First-principles data

Formula & Case & Theory & Nearest-neighbor Si-F distance (charge state +5) [Å] & off-center distance of the Si dopant, charge state +5 [Å] & Nearest-neighbor Si-F distance (charge state +3) [Å] & off-center distance of the Si dopant, charge state +3 [Å] & Nearest-neighbor Si-F distance (charge state +2) [Å] & off-center distance of the Si dopant, charge state +2 [Å] \\
\hline
cubic CaF2 & substitutional Si on the F site & DD-RSH-CAM & 1.65 & 1.76 & 1.67 & 2.08 & 1.70 & 1.79 \\